DFT results

[r2SCAN+rVV10] a free-standing (011) film of 8 cation layers cut from polar orthorhombic (Pca21) HfO2, polar axis c, with 1 HF taken up on each face per 37 Å² cell (remark: not checked against measurements): energy of the crystal that it was cut from relative to the bulk monoclinic (P21/c) phase = 44.8 meV per cation
[one-shot HSE06 on r2SCAN+rVV10 orbitals and geometries] substrate-free Hf0.5Zr0.5O2 film 6 cation layers thick, cut parallel to the (110) plane of the tetragonal P42/nmc crystal, indexed on a 3.6 × 3.6 × 5.2 Å cell, Hf and Zr in alternate planes, with 1 × (O replaced by 2 Cl) on each face per 26 Å² cell (remark: not checked against measurements): energy of the crystal that it was cut from relative to the bulk monoclinic (P21/c) phase = 125.9 meV per cation
[one-shot HSE06 on r2SCAN+rVV10 orbitals and geometries] substrate-free ZrO2 film 6 cation layers thick, cut parallel to the (001) plane of the tetragonal P42/nmc crystal, indexed on a 3.6 × 3.6 × 5.2 Å cell, with 1 × (O replaced by 2 Cl) on each face per 26 Å² cell (remark: not checked against measurements): energy of the crystal that it was cut from relative to the bulk monoclinic (P21/c) phase = 96.6 meV per cation